Calculated properties

Within HISS, interstitial H near the interface of amorphous Al2O3 on ZnO(11-20) (d = 0.8 Å from interface 1 into ZnO, 1 O bond(s) for q = +1, 2 Zn bond(s) for q = -1) (remark: one site in one model; a metastable level in HSE06; the same calculation in HSE06 missed its lab check) is found to have an E(0/-1) − E$_V$, with E$_V$ of ZnO of 1.79 eV.